Relaxed structures from a DFT study of these cases:
- a 2-atom Bi cluster on bare ZrN(100)
- a single Bi adatom on bare ZrN(100)
- a 3-atom Bi cluster on bare ZrN(100)
- a 4-atom Bi cluster on bare ZrN(100)
- a 5-atom Bi cluster on bare ZrN(100)
- a 6-atom Bi cluster on bare ZrN(100)

They can include metastable forms and reference structures, such as a clean host or a free molecule. Learned potentials proposed many of the starting structures, and made any amorphous part.

A slab (Bi3N52Zr52), relaxed in r2SCAN+rVV10 with the first 52 atoms held:
107
Lattice="11.6696 0 0 0 11.6696 0 0 0 25.4" pbc="T T F"
N 0 0 2
Zr 2.244 0.449 2
N 4.488 0.898 2
Zr 6.732 1.346 2
N 8.977 1.795 2
Zr 11.221 2.244 2
N 1.795 2.693 2
Zr 4.04 3.142 2
N 6.284 3.591 2
Zr 8.528 4.04 2
N 10.772 4.488 2
Zr 1.346 4.937 2
N 3.591 5.386 2
Zr 5.835 5.835 2
N 8.079 6.284 2
Zr 10.323 6.732 2
N 0.898 7.181 2
Zr 3.142 7.63 2
N 5.386 8.079 2
Zr 7.63 8.528 2
N 9.874 8.977 2
Zr 0.449 9.425 2
N 2.693 9.874 2
Zr 4.937 10.323 2
N 7.181 10.772 2
Zr 9.425 11.221 2
Zr 0 0 4.289
N 2.244 0.449 4.289
Zr 4.488 0.898 4.289
N 6.732 1.346 4.289
Zr 8.977 1.795 4.289
N 11.221 2.244 4.289
Zr 1.795 2.693 4.289
N 4.04 3.142 4.289
Zr 6.284 3.591 4.289
N 8.528 4.04 4.289
Zr 10.772 4.488 4.289
N 1.346 4.937 4.289
Zr 3.591 5.386 4.289
N 5.835 5.835 4.289
Zr 8.079 6.284 4.289
N 10.323 6.732 4.289
Zr 0.898 7.181 4.289
N 3.142 7.63 4.289
Zr 5.386 8.079 4.289
N 7.63 8.528 4.289
Zr 9.874 8.977 4.289
N 0.449 9.425 4.289
Zr 2.693 9.874 4.289
N 4.937 10.323 4.289
Zr 7.181 10.772 4.289
N 9.425 11.221 4.289
N 0 0.002 6.62
Zr 2.238 0.461 6.572
N 4.483 0.906 6.615
Zr 6.733 1.345 6.583
N 8.986 1.801 6.616
Zr 11.237 2.259 6.575
N 1.794 2.696 6.645
Zr 4.017 3.148 6.572
N 6.28 3.59 6.622
Zr 8.545 4.043 6.575
Zr 1.347 4.932 6.58
Zr 5.819 5.827 6.575
N 8.085 6.284 6.629
Zr 10.352 6.717 6.575
Zr 3.123 7.603 6.576
N 5.375 8.073 6.626
Zr 7.629 8.528 6.579
N 9.879 8.966 6.621
Zr 0.454 9.411 6.582
N 2.695 9.867 6.625
Zr 4.938 10.326 6.585
N 7.181 10.771 6.598
Zr 9.425 11.223 6.582
N 10.776 4.49 6.667
N 3.586 5.385 6.668
N 0.899 7.174 6.684
N 1.349 4.92 8.742
Zr 4.495 0.889 8.784
Zr 8.97 1.791 8.783
Zr 6.284 3.588 8.783
Zr 8.082 6.282 8.788
N 10.282 6.773 8.785
N 3.165 7.687 8.781
Zr 5.389 8.08 8.789
Zr 9.873 8.985 8.783
Zr 2.691 9.878 8.785
Zr 7.182 10.774 8.777
Zr 11.665 11.668 8.785
N 2.243 0.44 8.912
N 6.729 1.35 8.928
N 11.207 2.233 8.863
Zr 1.8 2.677 8.927
N 4.059 3.14 8.858
N 8.526 4.038 8.898
N 5.839 5.829 8.898
N 7.634 8.518 8.92
N 0.453 9.406 8.916
N 4.933 10.314 8.925
N 9.432 11.222 8.929
Zr 10.802 4.477 8.951
Zr 3.564 5.364 8.952
Zr 0.905 7.133 8.991
Bi 11.316 5.634 11.797
Bi 2.618 6.284 11.776
Bi 1.681 3.442 12.006

A slab (Bi3N52Zr52, net moment 1.1 μB), relaxed in r2SCAN+rVV10 with the first 52 atoms held:
107
Lattice="11.6696 0 0 0 11.6696 0 0 0 25.4" pbc="T T F"
N 0 0 2
Zr 2.244 0.449 2
N 4.488 0.898 2
Zr 6.732 1.346 2
N 8.977 1.795 2
Zr 11.221 2.244 2
N 1.795 2.693 2
Zr 4.04 3.142 2
N 6.284 3.591 2
Zr 8.528 4.04 2
N 10.772 4.488 2
Zr 1.346 4.937 2
N 3.591 5.386 2
Zr 5.835 5.835 2
N 8.079 6.284 2
Zr 10.323 6.732 2
N 0.898 7.181 2
Zr 3.142 7.63 2
N 5.386 8.079 2
Zr 7.63 8.528 2
N 9.874 8.977 2
Zr 0.449 9.425 2
N 2.693 9.874 2
Zr 4.937 10.323 2
N 7.181 10.772 2
Zr 9.425 11.221 2
Zr 0 0 4.289
N 2.244 0.449 4.289
Zr 4.488 0.898 4.289
N 6.732 1.346 4.289
Zr 8.977 1.795 4.289
N 11.221 2.244 4.289
Zr 1.795 2.693 4.289
N 4.04 3.142 4.289
Zr 6.284 3.591 4.289
N 8.528 4.04 4.289
Zr 10.772 4.488 4.289
N 1.346 4.937 4.289
Zr 3.591 5.386 4.289
N 5.835 5.835 4.289
Zr 8.079 6.284 4.289
N 10.323 6.732 4.289
Zr 0.898 7.181 4.289
N 3.142 7.63 4.289
Zr 5.386 8.079 4.289
N 7.63 8.528 4.289
Zr 9.874 8.977 4.289
N 0.449 9.425 4.289
Zr 2.693 9.874 4.289
N 4.937 10.323 4.289
Zr 7.181 10.772 4.289
N 9.425 11.221 4.289
N 11.666 0.005 6.615
Zr 2.244 0.447 6.584
N 4.493 0.903 6.614
Zr 6.74 1.359 6.582
N 8.978 1.801 6.636
Zr 11.207 2.253 6.583
N 1.794 2.693 6.621
Zr 4.048 3.143 6.573
Zr 8.527 4.04 6.559
N 10.768 4.484 6.636
Zr 1.34 4.936 6.58
N 3.599 5.385 6.632
Zr 5.855 5.822 6.568
Zr 10.317 6.719 6.582
N 0.893 7.179 6.612
Zr 3.142 7.628 6.587
N 5.392 8.071 6.632
Zr 7.636 8.521 6.574
N 9.874 8.972 6.615
Zr 0.449 9.423 6.583
N 2.695 9.873 6.605
Zr 4.939 10.326 6.583
N 7.181 10.772 6.616
Zr 9.421 11.227 6.583
N 6.283 3.591 6.66
N 8.079 6.285 6.661
N 8.521 4.045 8.705
Zr 4.487 0.893 8.783
Zr 1.789 2.69 8.786
Zr 3.587 5.38 8.8
N 5.81 5.852 8.775
Zr 0.904 7.183 8.785
Zr 5.391 8.087 8.801
Zr 9.877 8.978 8.783
Zr 2.694 9.872 8.781
Zr 7.182 10.777 8.783
Zr 0 11.665 8.786
N 2.244 0.451 8.927
N 6.727 1.346 8.9
Zr 8.971 1.782 8.871
N 11.234 2.235 8.877
N 4.041 3.14 8.878
Zr 6.3 3.583 8.925
Zr 10.781 4.502 8.87
N 1.351 4.934 8.918
Zr 8.091 6.271 8.925
N 10.321 6.738 8.899
N 3.149 7.627 8.926
N 7.632 8.526 8.881
N 0.45 9.424 8.927
N 4.942 10.32 8.926
N 9.425 11.219 8.92
Bi 9.271 3.542 11.562
Bi 6.645 5.29 11.605
Bi 8.064 4.322 14.088

A slab (Bi3N52Zr52, net moment 1.1 μB), relaxed in r2SCAN+rVV10 with the first 52 atoms held:
107
Lattice="11.6696 0 0 0 11.6696 0 0 0 25.4" pbc="T T F"
N 0 0 2
Zr 2.244 0.449 2
N 4.488 0.898 2
Zr 6.732 1.346 2
N 8.977 1.795 2
Zr 11.221 2.244 2
N 1.795 2.693 2
Zr 4.04 3.142 2
N 6.284 3.591 2
Zr 8.528 4.04 2
N 10.772 4.488 2
Zr 1.346 4.937 2
N 3.591 5.386 2
Zr 5.835 5.835 2
N 8.079 6.284 2
Zr 10.323 6.732 2
N 0.898 7.181 2
Zr 3.142 7.63 2
N 5.386 8.079 2
Zr 7.63 8.528 2
N 9.874 8.977 2
Zr 0.449 9.425 2
N 2.693 9.874 2
Zr 4.937 10.323 2
N 7.181 10.772 2
Zr 9.425 11.221 2
Zr 0 0 4.289
N 2.244 0.449 4.289
Zr 4.488 0.898 4.289
N 6.732 1.346 4.289
Zr 8.977 1.795 4.289
N 11.221 2.244 4.289
Zr 1.795 2.693 4.289
N 4.04 3.142 4.289
Zr 6.284 3.591 4.289
N 8.528 4.04 4.289
Zr 10.772 4.488 4.289
N 1.346 4.937 4.289
Zr 3.591 5.386 4.289
N 5.835 5.835 4.289
Zr 8.079 6.284 4.289
N 10.323 6.732 4.289
Zr 0.898 7.181 4.289
N 3.142 7.63 4.289
Zr 5.386 8.079 4.289
N 7.63 8.528 4.289
Zr 9.874 8.977 4.289
N 0.449 9.425 4.289
Zr 2.693 9.874 4.289
N 4.937 10.323 4.289
Zr 7.181 10.772 4.289
N 9.425 11.221 4.289
N 11.664 0.002 6.636
Zr 2.239 0.445 6.583
N 4.493 0.898 6.615
Zr 6.746 1.341 6.582
N 8.981 1.791 6.636
Zr 11.212 2.231 6.583
N 1.79 2.689 6.616
Zr 4.042 3.143 6.584
N 6.286 3.586 6.611
Zr 8.528 4.032 6.58
N 10.772 4.487 6.622
Zr 1.348 4.938 6.585
N 3.592 5.388 6.604
Zr 5.837 5.834 6.588
N 8.08 6.292 6.631
Zr 10.322 6.741 6.574
N 0.892 7.187 6.613
Zr 3.138 7.632 6.583
N 5.394 8.085 6.631
Zr 7.642 8.549 6.569
Zr 0.437 9.433 6.583
N 2.694 9.875 6.616
Zr 4.945 10.329 6.575
Zr 9.424 11.22 6.56
N 9.873 8.976 6.66
N 7.18 10.772 6.66
N 9.422 11.213 8.706
Zr 4.487 0.901 8.783
Zr 1.801 2.694 8.786
Zr 6.281 3.597 8.785
Zr 10.775 4.483 8.786
Zr 3.592 5.387 8.78
Zr 8.084 6.278 8.798
Zr 0.902 7.181 8.783
Zr 5.378 8.083 8.8
N 7.615 8.503 8.779
Zr 2.689 9.875 8.783
N 2.246 0.449 8.919
N 6.727 1.345 8.899
Zr 8.961 1.806 8.873
N 11.231 2.259 8.874
N 4.041 3.143 8.928
N 8.53 4.045 8.918
N 1.343 4.937 8.927
N 5.838 5.842 8.927
N 10.323 6.734 8.88
N 3.144 7.635 8.927
Zr 9.88 8.994 8.921
N 0.448 9.422 8.902
N 4.939 10.325 8.881
Zr 7.192 10.785 8.928
Zr 0.014 11.665 8.869
Bi 9.935 0.347 11.567
Bi 8.184 9.393 11.615
Bi 9.052 10.881 14.09

A slab (Bi3N52Zr52), relaxed in RPBE with the first 52 atoms held:
107
Lattice="11.6696 0 0 0 11.6696 0 0 0 25.4" pbc="T T F"
N 0 0 2
Zr 2.244 0.449 2
N 4.488 0.898 2
Zr 6.732 1.346 2
N 8.977 1.795 2
Zr 11.221 2.244 2
N 1.795 2.693 2
Zr 4.04 3.142 2
N 6.284 3.591 2
Zr 8.528 4.04 2
N 10.772 4.488 2
Zr 1.346 4.937 2
N 3.591 5.386 2
Zr 5.835 5.835 2
N 8.079 6.284 2
Zr 10.323 6.732 2
N 0.898 7.181 2
Zr 3.142 7.63 2
N 5.386 8.079 2
Zr 7.63 8.528 2
N 9.874 8.977 2
Zr 0.449 9.425 2
N 2.693 9.874 2
Zr 4.937 10.323 2
N 7.181 10.772 2
Zr 9.425 11.221 2
Zr 0 0 4.289
N 2.244 0.449 4.289
Zr 4.488 0.898 4.289
N 6.732 1.346 4.289
Zr 8.977 1.795 4.289
N 11.221 2.244 4.289
Zr 1.795 2.693 4.289
N 4.04 3.142 4.289
Zr 6.284 3.591 4.289
N 8.528 4.04 4.289
Zr 10.772 4.488 4.289
N 1.346 4.937 4.289
Zr 3.591 5.386 4.289
N 5.835 5.835 4.289
Zr 8.079 6.284 4.289
N 10.323 6.732 4.289
Zr 0.898 7.181 4.289
N 3.142 7.63 4.289
Zr 5.386 8.079 4.289
N 7.63 8.528 4.289
Zr 9.874 8.977 4.289
N 0.449 9.425 4.289
Zr 2.693 9.874 4.289
N 4.937 10.323 4.289
Zr 7.181 10.772 4.289
N 9.425 11.221 4.289
N -0.001 0.006 6.647
Zr 2.238 0.463 6.621
N 4.485 0.906 6.649
Zr 6.736 1.347 6.622
N 8.986 1.8 6.646
Zr 11.23 2.268 6.616
Zr 4.015 3.156 6.616
N 6.277 3.59 6.649
Zr 8.542 4.047 6.613
Zr 1.34 4.941 6.627
Zr 5.82 5.831 6.622
N 8.081 6.283 6.645
Zr 10.339 6.721 6.617
Zr 3.125 7.611 6.617
N 5.377 8.075 6.646
Zr 7.632 8.525 6.622
N 9.878 8.97 6.644
Zr 0.453 9.411 6.615
N 2.693 9.871 6.648
Zr 4.935 10.32 6.619
N 7.182 10.771 6.631
Zr 9.428 11.22 6.623
N 1.794 2.701 6.712
N 10.777 4.49 6.682
N 3.582 5.384 6.714
N 0.898 7.177 6.683
Zr 4.491 0.891 8.836
Zr 8.971 1.791 8.839
Zr 6.288 3.593 8.835
N 1.33 4.946 8.828
Zr 8.077 6.287 8.838
Zr 5.393 8.08 8.837
Zr 9.87 8.983 8.84
Zr 2.693 9.877 8.837
Zr 7.183 10.77 8.833
Zr 0.001 11.666 8.834
N 11.217 2.218 8.911
N 4.089 3.11 8.853
N 3.166 7.648 8.905
N 2.239 0.459 8.988
N 6.727 1.35 9.001
Zr 1.778 2.726 9.028
N 8.52 4.04 8.987
Zr 10.76 4.491 8.998
Zr 3.552 5.388 9.032
N 5.822 5.833 8.996
N 10.313 6.739 8.95
Zr 0.889 7.188 9
N 7.632 8.525 9.006
N 0.449 9.433 8.987
N 4.933 10.321 9
N 9.426 11.225 9.004
Bi 2.857 3.899 11.902
Bi 11.49 4.175 12.118
Bi 1.544 6.656 12.098

A slab (Bi3N52Zr52), relaxed in PBEsol with the first 52 atoms held:
107
Lattice="11.6696 0 0 0 11.6696 0 0 0 25.4" pbc="T T F"
N 0 0 2
Zr 2.244 0.449 2
N 4.488 0.898 2
Zr 6.732 1.346 2
N 8.977 1.795 2
Zr 11.221 2.244 2
N 1.795 2.693 2
Zr 4.04 3.142 2
N 6.284 3.591 2
Zr 8.528 4.04 2
N 10.772 4.488 2
Zr 1.346 4.937 2
N 3.591 5.386 2
Zr 5.835 5.835 2
N 8.079 6.284 2
Zr 10.323 6.732 2
N 0.898 7.181 2
Zr 3.142 7.63 2
N 5.386 8.079 2
Zr 7.63 8.528 2
N 9.874 8.977 2
Zr 0.449 9.425 2
N 2.693 9.874 2
Zr 4.937 10.323 2
N 7.181 10.772 2
Zr 9.425 11.221 2
Zr 0 0 4.289
N 2.244 0.449 4.289
Zr 4.488 0.898 4.289
N 6.732 1.346 4.289
Zr 8.977 1.795 4.289
N 11.221 2.244 4.289
Zr 1.795 2.693 4.289
N 4.04 3.142 4.289
Zr 6.284 3.591 4.289
N 8.528 4.04 4.289
Zr 10.772 4.488 4.289
N 1.346 4.937 4.289
Zr 3.591 5.386 4.289
N 5.835 5.835 4.289
Zr 8.079 6.284 4.289
N 10.323 6.732 4.289
Zr 0.898 7.181 4.289
N 3.142 7.63 4.289
Zr 5.386 8.079 4.289
N 7.63 8.528 4.289
Zr 9.874 8.977 4.289
N 0.449 9.425 4.289
Zr 2.693 9.874 4.289
N 4.937 10.323 4.289
Zr 7.181 10.772 4.289
N 9.425 11.221 4.289
N 11.668 0.004 6.589
Zr 2.238 0.463 6.559
N 4.485 0.905 6.593
Zr 6.735 1.347 6.555
N 8.984 1.799 6.588
Zr 11.23 2.266 6.555
N 1.792 2.7 6.643
Zr 4.012 3.158 6.564
N 6.278 3.589 6.592
Zr 8.54 4.046 6.551
N 10.776 4.49 6.616
Zr 1.342 4.941 6.561
N 3.584 5.386 6.643
Zr 5.821 5.83 6.558
N 8.08 6.284 6.587
Zr 10.339 6.723 6.554
N 0.899 7.177 6.617
Zr 3.127 7.612 6.555
N 5.379 8.075 6.588
Zr 7.632 8.526 6.556
N 9.879 8.97 6.586
Zr 0.454 9.412 6.552
N 2.694 9.872 6.59
Zr 4.936 10.322 6.554
N 7.182 10.772 6.577
Zr 9.427 11.219 6.557
Zr 4.488 0.895 8.736
Zr 8.976 1.793 8.736
Zr 6.287 3.593 8.736
N 1.332 4.947 8.719
Zr 8.082 6.286 8.736
Zr 5.394 8.08 8.734
Zr 9.874 8.979 8.736
Zr 2.694 9.871 8.736
Zr 7.185 10.769 8.729
Zr 0 11.665 8.734
N 11.206 2.203 8.801
N 4.109 3.095 8.761
N 10.312 6.739 8.844
N 3.174 7.66 8.802
N 2.237 0.455 8.867
N 6.728 1.349 8.874
Zr 1.762 2.731 8.896
N 8.519 4.04 8.868
Zr 10.766 4.495 8.858
Zr 3.548 5.403 8.897
N 5.827 5.837 8.87
Zr 0.888 7.182 8.86
N 7.634 8.526 8.881
N 0.449 9.434 8.87
N 4.934 10.322 8.875
N 9.425 11.224 8.878
Bi 2.965 3.872 11.624
Bi 11.653 4.051 11.852
Bi 1.623 6.539 11.858

A slab (Bi3N52Zr52, net moment 1 μB), relaxed in RPBE with the first 52 atoms held:
107
Lattice="11.6696 0 0 0 11.6696 0 0 0 25.4" pbc="T T F"
N 0 0 2
Zr 2.244 0.449 2
N 4.488 0.898 2
Zr 6.732 1.346 2
N 8.977 1.795 2
Zr 11.221 2.244 2
N 1.795 2.693 2
Zr 4.04 3.142 2
N 6.284 3.591 2
Zr 8.528 4.04 2
N 10.772 4.488 2
Zr 1.346 4.937 2
N 3.591 5.386 2
Zr 5.835 5.835 2
N 8.079 6.284 2
Zr 10.323 6.732 2
N 0.898 7.181 2
Zr 3.142 7.63 2
N 5.386 8.079 2
Zr 7.63 8.528 2
N 9.874 8.977 2
Zr 0.449 9.425 2
N 2.693 9.874 2
Zr 4.937 10.323 2
N 7.181 10.772 2
Zr 9.425 11.221 2
Zr 0 0 4.289
N 2.244 0.449 4.289
Zr 4.488 0.898 4.289
N 6.732 1.346 4.289
Zr 8.977 1.795 4.289
N 11.221 2.244 4.289
Zr 1.795 2.693 4.289
N 4.04 3.142 4.289
Zr 6.284 3.591 4.289
N 8.528 4.04 4.289
Zr 10.772 4.488 4.289
N 1.346 4.937 4.289
Zr 3.591 5.386 4.289
N 5.835 5.835 4.289
Zr 8.079 6.284 4.289
N 10.323 6.732 4.289
Zr 0.898 7.181 4.289
N 3.142 7.63 4.289
Zr 5.386 8.079 4.289
N 7.63 8.528 4.289
Zr 9.874 8.977 4.289
N 0.449 9.425 4.289
Zr 2.693 9.874 4.289
N 4.937 10.323 4.289
Zr 7.181 10.772 4.289
N 9.425 11.221 4.289
N 11.667 0.003 6.645
Zr 2.244 0.448 6.623
N 4.492 0.901 6.642
Zr 6.74 1.358 6.624
Zr 11.208 2.252 6.627
N 1.795 2.693 6.649
Zr 4.048 3.142 6.615
Zr 8.527 4.04 6.604
Zr 1.34 4.936 6.621
Zr 5.854 5.823 6.612
Zr 10.317 6.721 6.624
N 0.895 7.179 6.641
Zr 3.143 7.627 6.628
Zr 7.636 8.52 6.616
N 9.874 8.973 6.643
Zr 0.448 9.423 6.622
N 2.694 9.873 6.636
Zr 4.939 10.325 6.622
N 7.182 10.771 6.644
Zr 9.422 11.227 6.623
N 8.977 1.801 6.665
N 6.283 3.592 6.691
N 10.767 4.485 6.665
N 3.598 5.384 6.659
N 8.079 6.284 6.692
N 5.392 8.072 6.66
Zr 4.487 0.893 8.838
Zr 1.789 2.69 8.84
N 8.522 4.045 8.787
Zr 0.904 7.183 8.841
Zr 9.877 8.978 8.838
Zr 2.694 9.872 8.837
Zr 7.181 10.776 8.837
Zr 0 11.665 8.842
Zr 8.972 1.781 8.927
Zr 10.783 4.502 8.924
Zr 3.585 5.379 8.853
N 5.815 5.848 8.86
Zr 5.391 8.088 8.855
N 2.244 0.45 9.004
N 6.726 1.343 8.982
N 11.234 2.235 8.964
N 4.04 3.138 8.959
Zr 6.298 3.582 8.988
N 1.352 4.935 8.999
Zr 8.09 6.273 8.987
N 10.323 6.739 8.98
N 3.148 7.627 9.005
N 7.633 8.528 8.962
N 0.451 9.424 9.004
N 4.941 10.321 9.005
N 9.425 11.217 9
Bi 9.283 3.535 11.725
Bi 6.635 5.298 11.771
Bi 8.065 4.328 14.29

A slab (Bi3N52Zr52, net moment 1 μB), relaxed in PBEsol with the first 52 atoms held:
107
Lattice="11.6696 0 0 0 11.6696 0 0 0 25.4" pbc="T T F"
N 0 0 2
Zr 2.244 0.449 2
N 4.488 0.898 2
Zr 6.732 1.346 2
N 8.977 1.795 2
Zr 11.221 2.244 2
N 1.795 2.693 2
Zr 4.04 3.142 2
N 6.284 3.591 2
Zr 8.528 4.04 2
N 10.772 4.488 2
Zr 1.346 4.937 2
N 3.591 5.386 2
Zr 5.835 5.835 2
N 8.079 6.284 2
Zr 10.323 6.732 2
N 0.898 7.181 2
Zr 3.142 7.63 2
N 5.386 8.079 2
Zr 7.63 8.528 2
N 9.874 8.977 2
Zr 0.449 9.425 2
N 2.693 9.874 2
Zr 4.937 10.323 2
N 7.181 10.772 2
Zr 9.425 11.221 2
Zr 0 0 4.289
N 2.244 0.449 4.289
Zr 4.488 0.898 4.289
N 6.732 1.346 4.289
Zr 8.977 1.795 4.289
N 11.221 2.244 4.289
Zr 1.795 2.693 4.289
N 4.04 3.142 4.289
Zr 6.284 3.591 4.289
N 8.528 4.04 4.289
Zr 10.772 4.488 4.289
N 1.346 4.937 4.289
Zr 3.591 5.386 4.289
N 5.835 5.835 4.289
Zr 8.079 6.284 4.289
N 10.323 6.732 4.289
Zr 0.898 7.181 4.289
N 3.142 7.63 4.289
Zr 5.386 8.079 4.289
N 7.63 8.528 4.289
Zr 9.874 8.977 4.289
N 0.449 9.425 4.289
Zr 2.693 9.874 4.289
N 4.937 10.323 4.289
Zr 7.181 10.772 4.289
N 9.425 11.221 4.289
Zr 8.529 4.039 6.536
Zr 5.853 5.824 6.548
N 11.667 0.003 6.586
Zr 2.244 0.448 6.558
N 4.492 0.901 6.585
Zr 6.739 1.356 6.56
N 8.977 1.8 6.606
Zr 11.208 2.252 6.566
N 1.795 2.692 6.588
Zr 4.047 3.142 6.552
N 6.283 3.592 6.632
N 10.768 4.486 6.606
Zr 1.341 4.936 6.559
N 3.598 5.383 6.603
N 8.079 6.284 6.632
Zr 10.319 6.722 6.56
N 0.896 7.18 6.584
Zr 3.144 7.626 6.564
N 5.393 8.072 6.604
Zr 7.636 8.521 6.553
N 9.876 8.974 6.586
Zr 0.45 9.423 6.557
N 2.695 9.872 6.58
Zr 4.94 10.323 6.558
N 7.182 10.771 6.586
Zr 9.421 11.228 6.559
Zr 4.488 0.895 8.735
Zr 1.787 2.691 8.737
N 8.521 4.045 8.679
N 5.809 5.852 8.733
Zr 0.904 7.182 8.737
Zr 9.876 8.978 8.735
Zr 2.696 9.871 8.734
Zr 7.181 10.776 8.735
Zr 11.668 11.668 8.738
Zr 8.968 1.782 8.811
N 4.037 3.135 8.842
Zr 10.78 4.505 8.81
Zr 3.59 5.376 8.757
Zr 5.396 8.084 8.758
N 7.636 8.531 8.844
N 2.243 0.449 8.88
N 6.723 1.338 8.862
N 11.235 2.232 8.856
Zr 6.302 3.579 8.868
N 1.352 4.935 8.883
Zr 8.095 6.271 8.867
N 10.328 6.745 8.861
N 3.148 7.628 8.883
N 0.452 9.425 8.88
N 4.941 10.319 8.881
N 9.425 11.219 8.883
Bi 9.081 3.668 11.453
Bi 6.494 5.391 11.508
Bi 7.907 4.426 14.002

A slab (Bi4N52Zr52), relaxed in r2SCAN+rVV10 with the first 52 atoms held:
108
Lattice="11.6696 0 0 0 11.6696 0 0 0 25.4" pbc="T T F"
N 0 0 2
Zr 2.244 0.449 2
N 4.488 0.898 2
Zr 6.732 1.346 2
N 8.977 1.795 2
Zr 11.221 2.244 2
N 1.795 2.693 2
Zr 4.04 3.142 2
N 6.284 3.591 2
Zr 8.528 4.04 2
N 10.772 4.488 2
Zr 1.346 4.937 2
N 3.591 5.386 2
Zr 5.835 5.835 2
N 8.079 6.284 2
Zr 10.323 6.732 2
N 0.898 7.181 2
Zr 3.142 7.63 2
N 5.386 8.079 2
Zr 7.63 8.528 2
N 9.874 8.977 2
Zr 0.449 9.425 2
N 2.693 9.874 2
Zr 4.937 10.323 2
N 7.181 10.772 2
Zr 9.425 11.221 2
Zr 0 0 4.289
N 2.244 0.449 4.289
Zr 4.488 0.898 4.289
N 6.732 1.346 4.289
Zr 8.977 1.795 4.289
N 11.221 2.244 4.289
Zr 1.795 2.693 4.289
N 4.04 3.142 4.289
Zr 6.284 3.591 4.289
N 8.528 4.04 4.289
Zr 10.772 4.488 4.289
N 1.346 4.937 4.289
Zr 3.591 5.386 4.289
N 5.835 5.835 4.289
Zr 8.079 6.284 4.289
N 10.323 6.732 4.289
Zr 0.898 7.181 4.289
N 3.142 7.63 4.289
Zr 5.386 8.079 4.289
N 7.63 8.528 4.289
Zr 9.874 8.977 4.289
N 0.449 9.425 4.289
Zr 2.693 9.874 4.289
N 4.937 10.323 4.289
Zr 7.181 10.772 4.289
N 9.425 11.221 4.289
N 11.663 0.011 6.639
Zr 2.243 0.45 6.574
N 4.495 0.901 6.641
Zr 6.752 1.367 6.574
N 8.973 1.798 6.641
Zr 11.187 2.263 6.591
N 1.789 2.694 6.646
Zr 4.049 3.146 6.57
Zr 8.525 4.041 6.577
N 10.766 4.492 6.646
Zr 1.335 4.934 6.571
N 3.592 5.384 6.627
Zr 5.855 5.828 6.579
Zr 10.312 6.707 6.582
N 0.89 7.178 6.632
Zr 3.147 7.632 6.582
N 5.393 8.074 6.617
Zr 7.634 8.515 6.575
N 9.874 8.974 6.638
Zr 0.45 9.426 6.578
N 2.693 9.878 6.608
Zr 4.936 10.322 6.582
N 7.183 10.774 6.648
Zr 9.421 11.235 6.568
N 6.286 3.588 6.667
N 8.084 6.28 6.664
N 6.698 1.288 8.732
N 8.508 4.043 8.748
Zr 4.483 0.901 8.817
N 11.268 2.22 8.784
Zr 1.786 2.702 8.81
Zr 3.597 5.393 8.78
N 10.354 6.778 8.792
Zr 0.902 7.184 8.797
Zr 5.387 8.083 8.783
Zr 9.874 8.973 8.797
Zr 2.695 9.871 8.776
Zr 7.179 10.779 8.819
Zr 11.668 11.668 8.802
N 2.243 0.454 8.9
N 4.017 3.152 8.863
Zr 6.294 3.59 8.936
N 1.349 4.945 8.863
N 5.844 5.824 8.918
Zr 8.087 6.272 8.934
N 3.146 7.628 8.92
N 7.629 8.54 8.887
N 0.443 9.427 8.909
N 4.939 10.327 8.907
N 9.425 11.218 8.859
Zr 8.97 1.819 8.995
Zr 10.748 4.491 8.961
Bi 7.061 2.029 11.486
Bi 10.535 2.761 11.601
Bi 9.613 5.88 11.665
Bi 8.487 3.786 13.515
